First-principles data

PBEsol run on CoInCu (space group P3m1, trigonal) finished: density of states N(E) averaged over approximately E_F ± 0.4 eV = 0.976 states/eV per atom, max. atomic spin moment m_s = 1.350 μB
PBEsol run on Ti2CdSi (space group Pmmm, orthorhombic) finished: density of states N(E) averaged over approximately E_F ± 0.4 eV = 0.870 states/eV per atom
RPBE run on TiTa2NbCo8 (space group R3m, rhombohedral), +1.6% uniaxial strain along [0001] finished: density of states N(E) averaged over approximately E_F ± 0.4 eV = 1.422 states/eV per atom, spin polarisation of the electronic states near the Fermi level = -9.87 %, max. atomic spin moment m_s = 0.299 μB
r²SCAN+rVV10 run on Mg10GaAs (space group Amm2, orthorhombic) (remark: doubtful) finished: density of states N(E) averaged over approximately E_F ± 0.4 eV = 0.339 states/eV per atom